Calculated properties

| compound | case | functional | remark | result |
|---|---|---|---|---|
| amorphous HfO2 with 6.7 OH per nm² | reaction O-H* + HfCp2Me2 → O-Hf(C5H5)2Me* + CH4 (HfCp2Me2 = bis(cyclopentadienyl)dimethylhafnium) at a full inhibitor layer of butanethiol (bound by BuSH + OH* → C4H9S* + H2O; 3.3 per nm²), less one molecule per cell,, 1.19 nm² cell, gas at 10 Pa | transition-state theory on r2SCAN+rVV10 | not checked against measurements; one patch of a glass that a learned potential made; with estimated vibrations | Arrhenius activation energy of desorption of the gaseous product (250 °C) 0.02 eV; log10 of the prefactor of desorption of the gaseous product in s⁻¹ (250 °C) 12.9; log10 of the rate constant of desorption of the gaseous product in s⁻¹ (250 °C) 12.8 |
| aqueous cleavage of the Si-O bond of Si(OH)-O at a corner of the prism Si6O9, on the edge between its two triangles, whose other corners bear H (a cluster model of SiO2) by HF with H3O⁺ | 3 extra explicit H2O, [preassociated etchant] = 1 M, associative mechanism | ωB97M-V/SMD//B3LYP-D4 | this method missed its lab check | Gibbs energy of the reactant complex relative to the separated reactants (25 °C) 31.3 kJ/mol; Gibbs energy of the first transition state relative to the separated reactants (Si-F forms and H transfer, 25 °C) 61.4 kJ/mol; Gibbs energy of the intermediate relative to the separated reactants (adduct, 25 °C) 52.3 kJ/mol; Gibbs energy of the second transition state relative to the separated reactants (Si-O breaks and H transfer, 25 °C) 69.2 kJ/mol; Gibbs energy of the product complex relative to the separated reactants (25 °C) 19.6 kJ/mol |